Computed values

r²SCAN run on Tl2SrSnO6 (thallium strontium tin oxide) (R3) finished: Vzz at the Sr nucleus = 4.95 ×10²¹ V/m², ηQ(Sr) = 0.00, size of the Sr NMR quadrupolar coupling CQ = 36.5 MHz, highest-frequency Sr NQR line = 6.08 MHz, Vzz at the Sn nucleus = 1.01 ×10²¹ V/m², ηQ(Sn) = 0.00
r2SCAN+rVV10 run on Ba2RuRhSi2 (barium ruthenium rhodium silicide) (P-4m2) finished: Vzz at the Ba nucleus = -7.10 ×10²¹ V/m², ηQ(Ba) = 0.14, size of the Ba NMR quadrupolar coupling CQ = 40.5 MHz, highest-frequency Ba NQR line = 20.3 MHz, Vzz at the Ru nucleus = 5.33 ×10²¹ V/m², ηQ(Ru) = 0.00
r2SCAN+rVV10 run on C12H15Cl2NO2S (Cc) finished: Vzz at the N nucleus = -10.1 ×10²¹ V/m², ηQ(N) = 0.39, size of the N NMR quadrupolar coupling CQ = 4.99 MHz, highest-frequency N NQR line = 4.23 MHz, Vzz at the S nucleus = 2.26 ×10²¹ V/m², ηQ(S) = 0.61
r²SCAN run on LaTa3O9 (lanthanum tantalum oxide) (C2/m) finished: Vzz at the La nucleus = 2.75 ×10²¹ V/m², ηQ(La) = 0.63, size of the La NMR quadrupolar coupling CQ = 13.7 MHz, highest-frequency La NQR line = 2.81 MHz
r2SCAN+rVV10 run on Y4SbTe2S (P2/m) finished: Vzz at the Sb nucleus = 1.42 ×10²¹ V/m², ηQ(Sb) = 0.67, size of the Sb NMR quadrupolar coupling CQ = 18.6 MHz, highest-frequency Sb NQR line = 5.20 MHz, Vzz at the S nucleus = -0.95 ×10²¹ V/m², ηQ(S) = 0.43
r²SCAN run on TiBaTeO6 (P-31c) finished: Vzz at the Ba nucleus = -9.70 ×10²¹ V/m², ηQ(Ba) = 0.00, size of the Ba NMR quadrupolar coupling CQ = 55.4 MHz, highest-frequency Ba NQR line = 27.7 MHz, Vzz at the Ti nucleus = 1.14 ×10²¹ V/m², ηQ(Ti) = 0.00
r2SCAN+rVV10 run on Sr-Pd-Bi compound SrPdBi (P-6m2) finished: Vzz at the Sr nucleus = -0.27 ×10²¹ V/m², ηQ(Sr) = 0.00, size of the Sr NMR quadrupolar coupling CQ = 2.01 MHz, highest-frequency Sr NQR line = 0.334 MHz, Vzz at the Pd nucleus = 9.88 ×10²¹ V/m², ηQ(Pd) = 0.00
r²SCAN run on CsZn2BO3F2 (R32) finished: Vzz at the O nucleus = -5.89 ×10²¹ V/m², ηQ(O) = 0.98, size of the O NMR quadrupolar coupling CQ = 3.65 MHz, highest-frequency O NQR line = 0.968 MHz, Vzz at the F nucleus = 7.98 ×10²¹ V/m², ηQ(F) = 0.00
r²SCAN run on Rb4NaMg3F12 (rubidium sodium magnesium fluoride) (Im-3m) finished: Vzz at the Rb nucleus = 0.18 ×10²¹ V/m², ηQ(Rb) = 0.00, size of the Rb NMR quadrupolar coupling CQ = 0.568 MHz, highest-frequency Rb NQR line = 0.284 MHz, Vzz at the Na nucleus = 0.00 ×10²¹ V/m², Vzz at the Mg nucleus = -2.30 ×10²¹ V/m²
r2SCAN+rVV10 run on Sr5Bi3Br (strontium bismuth bromide) (P6_3/mcm) finished: Vzz at the Bi nucleus = -18.5 ×10²¹ V/m², ηQ(Bi) = 0.25, size of the Bi NMR quadrupolar coupling CQ = 189 MHz, highest-frequency Bi NQR line = 31.3 MHz, Vzz at the Br nucleus = 1.91 ×10²¹ V/m², ηQ(Br) = 0.00
r²SCAN run on Bi4ZnO9 (bismuth zinc oxide) (P2/c) finished: Vzz at the Zn nucleus = -5.48 ×10²¹ V/m², ηQ(Zn) = 0.21, size of the Zn NMR quadrupolar coupling CQ = 16.2 MHz, highest-frequency Zn NQR line = 4.81 MHz
r2SCAN+U run on Sm2NiSnO6 (P21/c) finished: Vzz at the Ni nucleus = 0.84 ×10²¹ V/m², ηQ(Ni) = 0.32, size of the Ni NMR quadrupolar coupling CQ = 3.30 MHz, highest-frequency Ni NQR line = 1.68 MHz, Vzz at the Sn nucleus = -2.30 ×10²¹ V/m², ηQ(Sn) = 0.75
r²SCAN run on V-Mn-Pd compound VMn2Pd5 (Pbam) finished: Vzz at the V nucleus = 0.68 ×10²¹ V/m², ηQ(V) = 0.16, size of the V NMR quadrupolar coupling CQ = 0.856 MHz, highest-frequency V NQR line = 0.183 MHz, Vzz at the Mn nucleus = -0.73 ×10²¹ V/m², ηQ(Mn) = 0.41
r²SCAN run on Sc2CoCuC (scandium cobalt copper carbide) (P4/mmm) finished: Vzz at the Sc nucleus = -7.61 ×10²¹ V/m², ηQ(Sc) = 0.27, size of the Sc NMR quadrupolar coupling CQ = 40.5 MHz, highest-frequency Sc NQR line = 8.60 MHz, Vzz at the Co nucleus = -8.55 ×10²¹ V/m², ηQ(Co) = 0.00
r2SCAN+rVV10 run on C20H14ClFeNO2 (P-1) finished: Vzz at the N nucleus = -7.72 ×10²¹ V/m², ηQ(N) = 0.20, size of the N NMR quadrupolar coupling CQ = 3.82 MHz, highest-frequency N NQR line = 3.05 MHz, Vzz at the Fe nucleus = 10.6 ×10²¹ V/m², ηQ(Fe) = 0.23
r2SCAN+U run on K2CuPdF6 (I4/mmm) finished: Vzz at the K nucleus = 0.44 ×10²¹ V/m², ηQ(K) = 0.00, size of the K NMR quadrupolar coupling CQ = 0.635 MHz, highest-frequency K NQR line = 0.318 MHz, Vzz at the Cu nucleus = -23.6 ×10²¹ V/m², ηQ(Cu) = 0.00
r²SCAN run on Sc2MgCBi (P4/mmm) finished: Vzz at the Sc nucleus = -12.1 ×10²¹ V/m², ηQ(Sc) = 0.17, size of the Sc NMR quadrupolar coupling CQ = 64.6 MHz, highest-frequency Sc NQR line = 13.8 MHz, Vzz at the Mg nucleus = -4.68 ×10²¹ V/m², ηQ(Mg) = 0.00
r²SCAN run on CsMgRhF6 (cesium magnesium rhodium fluoride) (Imma) finished: Vzz at the Cs nucleus = 1.05 ×10²¹ V/m², ηQ(Cs) = 0.44, size of the Cs NMR quadrupolar coupling CQ = 0.087 MHz, highest-frequency Cs NQR line = 0.018 MHz, Vzz at the Mg nucleus = -1.50 ×10²¹ V/m², ηQ(Mg) = 0.06
r2SCAN+U run on KCeMgBr6 (P-31c) finished: Vzz at the K nucleus = -0.29 ×10²¹ V/m², ηQ(K) = 0.00, size of the K NMR quadrupolar coupling CQ = 0.424 MHz, highest-frequency K NQR line = 0.212 MHz, Vzz at the Mg nucleus = -0.113 ×10²¹ V/m², ηQ(Mg) = 0.00
r²SCAN run on Ba-Au-Ga compound BaAu5Ga3 (Cmcm) finished: Vzz at the Ba nucleus = -1.83 ×10²¹ V/m², ηQ(Ba) = 0.23, size of the Ba NMR quadrupolar coupling CQ = 10.4 MHz, highest-frequency Ba NQR line = 5.27 MHz
r2SCAN+rVV10 run on C30H24Cl2CuN4O2 (P-1) finished: Vzz at the Cu nucleus = -9.59 ×10²¹ V/m², ηQ(Cu) = 0.05, size of the Cu NMR quadrupolar coupling CQ = 51.0 MHz, highest-frequency Cu NQR line = 25.5 MHz, Vzz at the O nucleus = -13.9 ×10²¹ V/m², ηQ(O) = 0.11
r²SCAN run on Mg-Pd-Sn compound Mg4PdSn (C2/c) finished: Vzz at the Pd nucleus = -13.3 ×10²¹ V/m², ηQ(Pd) = 0.55, size of the Pd NMR quadrupolar coupling CQ = 212 MHz, highest-frequency Pd NQR line = 60.6 MHz, Vzz at the Sn nucleus = -8.49 ×10²¹ V/m², ηQ(Sn) = 0.77
r²SCAN run on Sc-Co-Zn compound ScCo4Zn (F-43m) finished: Vzz at the Sc nucleus = 0.00 ×10²¹ V/m², Vzz at the Co nucleus = -3.90 ×10²¹ V/m², ηQ(Co) = 0.00, size of the Co NMR quadrupolar coupling CQ = 39.6 MHz, highest-frequency Co NQR line = 8.50 MHz, Vzz at the Zn nucleus = 0.00 ×10²¹ V/m²
r2SCAN+U+rVV10 run on Fr2MoCl6 (Fm-3m) finished: Vzz at the Cl nucleus = 11.5 ×10²¹ V/m², ηQ(Cl) = 0.36, size of the Cl NMR quadrupolar coupling CQ = 22.8 MHz, highest-frequency Cl NQR line = 11.6 MHz
r²SCAN run on CaTlO2Br (P2_1/m) finished: Vzz at the Br nucleus = 17.0 ×10²¹ V/m², ηQ(Br) = 0.03, size of the Br NMR quadrupolar coupling CQ = 127 MHz, highest-frequency Br NQR line = 63.5 MHz
r2SCAN+rVV10 run on V2MoTe6 (vanadium molybdenum telluride) (C2/m) finished: Vzz at the V nucleus = -2.42 ×10²¹ V/m², ηQ(V) = 0.72, size of the V NMR quadrupolar coupling CQ = 3.05 MHz, highest-frequency V NQR line = 0.617 MHz, Vzz at the Mo nucleus = 6.03 ×10²¹ V/m², ηQ(Mo) = 0.95
r²SCAN run on Nb10Ge6B (P-31m) finished: Vzz at the Ge nucleus = 9.01 ×10²¹ V/m², ηQ(Ge) = 0.87, size of the Ge NMR quadrupolar coupling CQ = 42.7 MHz, highest-frequency Ge NQR line = 6.66 MHz, Vzz at the B nucleus = -0.32 ×10²¹ V/m², ηQ(B) = 0.00
r²SCAN run on Tl2Zn3RuF12 (thallium zinc ruthenium fluoride) (R-3m) finished: Vzz at the Tl nucleus = 2.29 ×10²¹ V/m², ηQ(Tl) = 0.00, Vzz at the Zn nucleus = 7.28 ×10²¹ V/m², ηQ(Zn) = 0.29, size of the Zn NMR quadrupolar coupling CQ = 21.5 MHz, highest-frequency Zn NQR line = 6.34 MHz
r2SCAN+rVV10 run on C8H12CdN6O4S2 (P21/c) finished: Vzz at the Cd nucleus = 4.07 ×10²¹ V/m², ηQ(Cd) = 0.49, Vzz at the S nucleus = 21.3 ×10²¹ V/m², ηQ(S) = 0.75, size of the S NMR quadrupolar coupling CQ = 35.7 MHz, highest-frequency S NQR line = 19.5 MHz
r²SCAN run on V-Mn-Ni compound V6Mn5Ni (Immm) finished: Vzz at the Ni nucleus = 0.23 ×10²¹ V/m², ηQ(Ni) = 0.48, size of the Ni NMR quadrupolar coupling CQ = 0.905 MHz, highest-frequency Ni NQR line = 0.470 MHz
r²SCAN run on orthorhombic Ca2Ge finished: Vzz at the Ge nucleus = 1.12 ×10²¹ V/m², ηQ(Ge) = 0.54, size of the Ge NMR quadrupolar coupling CQ = 5.30 MHz, highest-frequency Ge NQR line = 0.862 MHz
r²SCAN run on Sc-Mg-Rh compound Sc4MgRh (F-43m) finished: Vzz at the Mg nucleus = -0.29 ×10²¹ V/m², ηQ(Mg) = 0.00, size of the Mg NMR quadrupolar coupling CQ = 1.40 MHz, highest-frequency Mg NQR line = 0.420 MHz, Vzz at the Rh nucleus = 12.6 ×10²¹ V/m², ηQ(Rh) = 0.00